Simulation summary

CuInNiSn2 [P3m1], on the lattice of CuAuNiSn2 by DFT (r2SCAN) -> mean distance to the nearest neighbour 2.640 Å, mean distance from the In site to its 11 nearest neighbours 2.900 Å